[LAK ΔSCF on r2SCAN geometries] amorphous InGaZnO4 (cooled at 3 K/ps), Ga atom (with a share of the trapped electrons; neighbours O at 1.84, 1.89 and 1.90 Å; nearest metal In at 2.60 Å; 2.03 Å from the defect) at an O vacancy holding one H (charge -1; as H on metal; the missing O was bonded to 1 Ga and 3 Zn; nearest metals Zn at 2.0 Å, Ga at 2.0 Å, In at 2.1 Å, Zn at 2.8 Å and Ga at 2.9 Å) (remark: not checked against measurements; a learned potential made the glass; metals trap two of the electrons, and in HSE06 such forms are almost never as stable as charge +1; without the cell's charged background, about 0.2 eV higher per unit of positive charge): ΔEB(Ga 2p) with respect to the pristine-film Ga average = -0.75 eV